optB88-vdW//rev-vdW-DF2 predicts that the reaction Ti(N(CH3)2)2(NH)Cl2* → Ti(N(CH3)2)2Cl2* + NH* on N/Ti-terminated TiN(100) (remark: this method puts whole depositions too far uphill) has a ΔrE for separately adsorbed species of 0.94 eV.

RPBE//rev-vdW-DF2 gives the reaction TaI5* + Si* → TaI4* + SiI* on Si-terminated TaSi2(10-12) (remark: this method puts whole depositions too far uphill) a ΔrE for separately adsorbed species of -1.12 eV.

optB88-vdW//r2SCAN+rVV10 gives the reaction [C4H10O3P]H* + Hf(NMe2)4 → [C4H10O3P]Hf(NMe2)3* + HNMe2 (Hf(NMe2)4 = tetrakis(dimethylamido)hafnium) at a full inhibitor layer of butylphosphonic acid (bound by BuPO3H2 → PC4H10O3* + ½ H2; 5.7 per nm²), less one molecule per cell, on bare ruthenium(0001) (lateral cell area: 1.57 nm²) (remark: not checked against measurements; a chelated product may be lower; a product has no bond to the surface, and might desorb; the reference layer relaxed to a lower form; the separated products may be too high) a net reaction energy with reactants and products at infinite separation of -0.27 eV.

r2SCAN+rVV10//rev-vdW-DF2 predicts that the step in which surface-bound Al(CH3CH(CH2)CH3)3 and TiI4 react to leave Al(CH3CH(CH2)CH3)3I and TiI3 bound to the aluminum-terminated (110) face of gamma-TiAl (remark: this method puts whole depositions too far uphill; the energy of spin polarization is rev-vdW-DF2's; an adsorbed state has a lower form, perhaps behind a barrier; the slab's lower magnetic state isn't used) has a ΔrE for separately adsorbed species of -1.50 eV.

RPBE//rev-vdW-DF2 gives the reaction HCN* → CH* + N* on Si-terminated C49-TiSi2(021) (axes a < c < b) (remark: not checked against measurements) a ΔrE for separately adsorbed species of -1.08 eV.

optB88-vdW//rev-vdW-DF2 gives the reaction Al(CH3)2ClI* → Al(CH3)2Cl* + I* on Al-terminated Al3Ta(110) (remark: this method puts whole depositions too far uphill) a ΔrE for separately adsorbed species of -0.24 eV.

optB88-vdW//rev-vdW-DF2 gives the reaction Mo((CH3)3CN)2(N(CH3)2)2* → Mo((CH3)3CN)2(CH3NCH2)(N(CH3)2)* + H* on Mo/N-terminated β-Mo2N(001) (remark: this method puts whole depositions too far uphill; the program warned about an electronic state) a ΔrE for separately adsorbed species of -0.02 eV.

RPBE//rev-vdW-DF2 gives the surface reaction CCHCHCHCCHCHC_ads → CHCHCHC_ads + CCHCHC_ads over Rh(111) (remark: not checked against measurements) a ΔrE for separately adsorbed species of 0.24 eV.

r2SCAN+rVV10//rev-vdW-DF2 gives the step c-[CH(SiCl)CHCHCHCH](ad) → c-[CH(Si)CHCHCHCH](ad) + Cl(ad) on the Si-terminated (011) facet of MnP-structured RhSi (b < a < c) (remark: not checked against measurements) a ΔrE for separately adsorbed species of 0.26 eV.

HSE06-D3(BJ)//r2SCAN+rVV10 predicts that the reaction O-Mo(NMe2)3* + H2O → O-Mo(NMe2)2(OH)* + HNMe2 (co-reactant's ligand exchange; following O-H* + Mo(NMe2)4 → O-Mo(NMe2)3* + HNMe2; the grafted Mo is bonded to one O of the surface) on α-cristobalite SiO2(101) with 4.9 single silanols per nm² (1.63 nm² cell) (remark: not checked against measurements; a structure isn't fully relaxed) has a reaction energy at the most stable site found, from separated reactants to separated products of -0.25 eV, a reaction energy from separated reactants to adsorbed products, before desorption of -0.66 eV and a product desorption energy of 0.86 eV.

optB88-vdW//r2SCAN+rVV10 predicts that the reaction [C2H5S]* + Ru(EtCp)2 → EtCp* + [C2H5S]Ru(EtCp) (Ru(EtCp)2 = bis(ethylcyclopentadienyl)ruthenium) at a full inhibitor layer of ethanethiol (bound by EtSH → C2H5S* + ½ H2; 6.1 per nm²), less one molecule per cell, on bare Cu(111) (1.48 nm² cell) (remark: not checked against measurements) has a net reaction energy with reactants and products at infinite separation of 2.62 eV.

r2SCAN+rVV10//rev-vdW-DF2 predicts that Ta(NH2)Br* → Ta(NH)Br* + H* on the N-terminated ε-TaN(10-11) surface (remark: this method puts whole depositions too far uphill) has a ΔrE for separately adsorbed species of -1.08 eV.

optB88-vdW//rev-vdW-DF2 gives the dissociation of SiH2F2* into SiHF2* and H* on Si-terminated hexagonal MoSi2(10-11) (remark: not checked against measurements; the surface itself rearranges; a pose with a barely broken bond is lower) a ΔrE for separately adsorbed species of -0.60 eV.

optB88-vdW//rev-vdW-DF2 gives Al(C2H5)Cl* → Al(C2H5)* + Cl* on Al/Sc-terminated Al3Sc(111) (remark: this method puts whole depositions too far uphill) a ΔrE for separately adsorbed species of 0.06 eV.

rev-vdW-DF2 gives the dissociation of adsorbed SiCl3 into adsorbed SiCl2 and Cl on Co(0001) (remark: not checked against measurements) a ΔrE for separately adsorbed species of -0.60 eV.

r2SCAN on r2SCAN+rVV10 geometries gives the reaction Si-O + H2O → Si-OH + H-O of one molecule with one Si-O bond in phosphosilicate glass with one P to eight Si (modelled as Si32P4O74) (mean over 3 typical bonds) (remark: the same calculation in r2SCAN+rVV10 missed its lab check on reaction energies; the glass is a bond-switching model; at some sites it includes a lasting rearrangement of the glass) a ΔrE relative to the infinitely separated molecule and glass, negative if exoergic of 0.54 eV.

rev-vdW-DF2 gives the dissociation of adsorbed CH3CCC(CH3)O into adsorbed CH3CCCCH3 and O on Mo(110) (remark: not checked against measurements) a ΔrE for separately adsorbed species of -1.42 eV.

HSE06-D3(BJ)//r2SCAN+rVV10 predicts that the reaction Si-H* + HfI4 → Si-I* + HfHI3 on Si(100)-(2×1), with one H on each dimer atom (1.18 nm² cell) (remark: not checked against measurements) has a ΔE, separated reactants → adsorbed products of -0.46 eV, a net reaction energy with reactants and products at infinite separation of 0.87 eV and a by-product desorption energy of 1.33 eV.

RPBE//r2SCAN+rVV10 gives the reaction Hhfac → hfac* + H* (by O-H scission; Hhfac = hexafluoroacetylacetone (enol)) on bare tungsten(110) (lateral cell area: 1.13 nm²) (remark: not checked against measurements) an E(adsorbed products) − E(separated reactants), with the surface annealed of -2.28 eV.

rev-vdW-DF2 gives dissociation of adsorbed Ir(CH2CHCHCH2) into Ir* and CH2CHCHCH2* on Ir(111) (remark: this method puts whole depositions too far uphill) a ΔrE for separately adsorbed species of 0.42 eV.

RPBE//rev-vdW-DF2 gives the surface reaction SiH2N(C(CH3)(NCH(CH3)2))(CH(CH3)2)(ads) → iPr-AMD(ads) + SiH2(ads) on δ-Ni2Si(100) with Ni termination (lattice parameters b < a < c) (iPr-amd: N,N'-diisopropylacetamidinate) (remark: not checked against measurements) a ΔrE for separately adsorbed species of 0.19 eV.

optB88-vdW//rev-vdW-DF2 predicts that the breakup of surface-bound CHC into adsorbed CH and a C adatom on the Si-terminated (011) face of IrSi (unit cell edges b < a < c) (remark: not checked against measurements) has a ΔrE for separately adsorbed species of 1.56 eV.

HSE06-D3(BJ)//r2SCAN+rVV10 predicts that the reaction Hf(NEtMe)4 → HfC12H32N4(H)* (in which the surface's O-H bond parts, with what it took from the surface in brackets; Hf(NEtMe)4 = tetrakis(ethylmethylamido)hafnium) at a full inhibitor layer of butylphosphonic acid (bound by BuPO3H2 + OH* → PC4H10O3* + H2O; 3.3 per nm²) on OH-terminated amorphous HfO2 (6.7 OH nm⁻²) (lateral cell area: 1.19 nm²) (remark: not checked against measurements; one patch of a glass that a learned potential made) has a ΔE, separated reactants → adsorbed products of 0.01 eV.

HSE06-D3(BJ)//r2SCAN+rVV10 with a ωB97M-V cluster correction predicts that the reaction Si-H* + MoOCl4 → Si-Cl* + MoHOCl3 on H-passivated 4H-SiC(0001) with one H atom per top-layer Si (lateral cell area: 0.98 nm²) (remark: not checked against measurements; on the hexagonally stacked one of this polytype's two terraces) has a ΔE, separated reactants → adsorbed products of -1.25 eV, a net reaction energy with reactants and products at infinite separation of -0.72 eV and a by-product desorption energy of 0.53 eV.